DFT results

triclinic Ag₃CdBi₈S₁₅ (P1), close dopant pair by CHGNet 0.3.0 (machine-learned potential) -> pair interaction energy (negative = attractive) -0.054 eV
rhombohedral Pb₄Sn₄Se₂SbTe₅ (R3m), middle dopant pair by DFT-r2SCAN (remark: doubtful: the cell may not be fully relaxed) -> pair interaction energy (negative = attractive) 0.103 eV
tetragonal YCd₇Se₈ (P4/mmm), long dopant–dopant distance by TM (remark: doubtful: it includes the strain energy of another functional's geometry) -> pair interaction energy (negative = attractive) 0.782 eV
Zr2Co12GaSi6 (Pm), close pair by r2SCAN+SOC (remark: doubtful: it includes the strain energy of another functional's geometry) -> pair interaction energy (negative = attractive) 0.525 eV
monoclinic IrPt₅Pd₄Si₅ (C2), long dopant–dopant distance by DFT-PBEsol (remark: doubtful: the cells may differ in a second way, such as a distortion that only some of them made, so their differences needn't come from the stated change) -> pair interaction energy (negative = attractive) -0.144 eV
monoclinic Hg₃Zn₅FeSe₉ (Cm), close dopant pair by MS-PBEl (remark: doubtful: it includes the strain energy of another functional's geometry) -> pair interaction energy (negative = attractive) -0.277 eV
triclinic Zn₂Pt₁₆Si₉ (P1), long dopant–dopant distance by DFT-r2SCAN (remark: doubtful: it includes the strain energy of another functional's geometry) -> pair interaction energy (negative = attractive) 0.236 eV
triclinic Ag₅SnP₂Se₈ (P1), long dopant–dopant distance by DFT (LDA) (remark: doubtful: it includes the strain energy of another functional's geometry) -> pair interaction energy (negative = attractive) -0.608 eV
La3Y6In9Bi2Te16 (P1), middle pair by PET-OMat-S (machine-learned potential) -> pair interaction energy (negative = attractive) 0.072 eV
Y4Zn2Ge2AsN7 (P1), middle pair by r2SCAN-L (remark: doubtful: it includes the strain energy of another functional's geometry) -> pair interaction energy (negative = attractive) 2.657 eV
monoclinic Bi₂Fe₄SO₈ (Pm), middle dopant pair by r2SCAN+rVV10 (remark: not the ground state; doubtful: it includes the strain energy of another functional's geometry) -> pair interaction energy (negative = attractive) -0.872 eV
monoclinic Mo₄Cr₂S₄AsSe₇ (Cm), middle dopant pair by MACE-MPA-0 (machine-learned potential) (remark: doubtful: it includes the strain energy of another functional's geometry) -> pair interaction energy (negative = attractive) -0.173 eV